Cu(111) (clean surface), surface Cu atom (bonded to 9 Cu, and to O of the adsorbate; 0.1 Å above the adsorbate-free surface's top heavy atom) beside intact adsorbed H2O, at a coverage of 1.14/nm² by PBEsol ΔSCF on r2SCAN+rVV10 geometries => Cu 2p3/2 binding energy (referenced to the Fermi level, calibrated to one measured line) 932.43 eV, Cu 2p3/2 binding energy shift relative to the substrate peak -0.38 eV